rutile (titania), vacancy on the O sublattice, spin state with total moment 0 μB for defect charge +2 and 1 μB for defect charge +1 | HISS (remark: depends on the cell's size; the host also self-traps holes; such values missed their lab check) | emission bandwidth at 0 K for hole capture by a center of charge +1: 0.58 eV